HSE06 predicts that Rb<sub>2</sub>NbSeBr<sub>3</sub>Cl<sub>2</sub> in Fmm2, orthorhombic (remark: doubtful: it includes the strain energy of another functional's geometry) has an energy of mixing from Rb2NbSeCl5 and Rb2NbSeBr5 in the I4mm structure of -2.296 meV/atom.